Simulation summary

monoclinic Na2ThPuSe4 (#10) by r2SCAN+rVV10 => volume 27 Å³/atom
rhombohedral LaSc2Co9 (#166) by r²SCAN => volume 14 Å³/atom